DFT results

compound	space group	theory	result
BaSbO2I	Cmcm	r²SCAN+rVV10	splitting of the top two valence bands 0.84 eV
orthorhombic Ba₂RhPdIn₄	Amm2	r2SCAN meta-GGA	Rh-site Vzz 8.07 ×10²¹ V/m²; Rh quadrupolar asymmetry parameter ηQ 0.20; Pd-site Vzz 9.50 ×10²¹ V/m²; Pd quadrupolar asymmetry parameter ηQ 0.06; Pd NQCC (absolute value) 152 MHz; highest-frequency Pd NQR line 45.4 MHz
tetragonal SmPtSi	I4₁md	r2SCAN meta-GGA	interband contribution to ε2 at 3 eV 7.2; interband contribution to ε2 at 5 eV 9.5
tetragonal TaCo₂Al₅	I4/mmm	r2SCAN meta-GGA	elastic tensor component C11 313 GPa; elastic tensor component C12 85.8 GPa; elastic tensor component C13 97.5 GPa; elastic tensor component C33 269 GPa; elastic tensor component C44 124 GPa; elastic tensor component C66 139 GPa
monoclinic ordered CaAuGa₀.₅Al₁.₅	Cm	r2SCAN meta-GGA	formation enthalpy -0.62 eV per atom
orthorhombic Ba₃Ir₂Ga₃	Cmcm	r2SCAN meta-GGA	⟨V_Bader⟩(Ba) 29.1 Å³; ⟨V_Bader⟩(Ir) 29.4 Å³; ⟨V_Bader⟩(Ga) 23.4 Å³
orthorhombic Tl₂GeF₄	Fmm2	r2SCAN meta-GGA	calculated minimum direct band gap with spin-orbit coupling 3.03 eV
cubic HfTaMnFe	F-43m	r2SCAN meta-GGA	mean net atomic charge of Hf from Bader analysis 1.37 e; mean net atomic charge of Ta from Bader analysis 0.66 e; mean net atomic charge of Mn from Bader analysis -0.86 e; mean net atomic charge of Fe from Bader analysis -1.17 e
rhombohedral ordered Hg₀.₅Zn₀.₅Te	R3m	r²SCAN+rVV10	Zn-site Vzz -0.40 ×10²¹ V/m²; Zn quadrupolar asymmetry parameter ηQ 0.00; Zn NQCC (absolute value) 1.18 MHz; highest-frequency Zn NQR line 0.353 MHz
trigonal Lu₃As₂Se	P-3m1	r2SCAN meta-GGA	average volume per atom 22.7 A^3/atom
YH3	Fm-3m	r2SCAN meta-GGA	color coordinate L* 70; a* 1; colour coordinate b* 1; CIELAB chroma C* 1
AgSeF6	P312	r2SCAN meta-GGA	interband contribution to ε2 at 0.5 eV 0.00; interband contribution to ε2 at 0.75 eV 0.10; interband contribution to ε2 at 1 eV 4.5; interband contribution to ε2 at 1.25 eV 4.6; interband contribution to ε2 at 1.5 eV 2.5; interband contribution to ε2 at 2 eV 0.61